Computed values

Formula & Symmetry & System & Method & Result \\
\hline
intermetallic SrDyTlPb & P4mm & - & DFT (r2SCAN) & E$_f$ -0.5 eV atom⁻¹ \\
LaSnSbO6 & P312 & - & a calculation of effective masses (r2SCAN on HSE06's structure, without spin-orbit coupling) & effective hole mass m$_h$* along the direction of smallest mass 3.20 m_0; maximum eigenvalue of the hole effective-mass tensor 5.12 m_0; vertical energy spacing from the valence band edge to the next band below 0.42 eV; minimum interband spacing to the next-higher band over near-edge electron states 1.40 eV; closest approach in energy of the top valence band to the next lower band around the VBM 0.04 eV \\
Re$_3$SnAs$_6$ (rhenium tin arsenide) & I4/mmm & element: Sn & PBEsol, harmonic & PBEsol frequency of the lowest zone-center optical mode (imaginary given as negative) 84 1/cm; highest Γ-point phonon frequency without LO-TO splitting (PBEsol) 278 1/cm; PBEsol frequency of the softest cell-doubling mode (negative values denote imaginary modes) 68 1/cm; largest imaginary phonon frequency from PBEsol (shown as negative, 0 if none) 0 1/cm; upper edge of the PBEsol phonon spectrum 283 1/cm; PBEsol mean phonon frequency ⟨ω⟩ 186 1/cm \\
NiSi2P3 & Cm & - & DFT (r2SCAN) & E$_f$ -0.3 eV atom⁻¹ \\